Simulation summary

| compound | symmetry | functional | net magnetic moment μ [μB per atom] |
|---|---|---|---|
| CuZnBeSe3 | C2221 | PBE | 0.00 |